Compound, Case, Functional, Remark, A_iso(¹⁷⁷Hf) [MHz], Axial part (A∥ − A_iso)/2 of the ¹⁷⁷Hf hyperfine tensor [MHz]
baddeleyite-type hafnium oxide, "Si_Hf-V_O, charge -1, spin 1/2, on the O site with 3 Hf at a mean 2.08 Å, about C1 symmetry, nucleus: Hf with 6 O at 2.02 to 2.27 Å and 1 Si at 2.75 Å, 2.75 Å from the atom with the most spin", r²SCAN on HSE06 geometries, the isotropic part lacks core polarization, 43.8, 7.56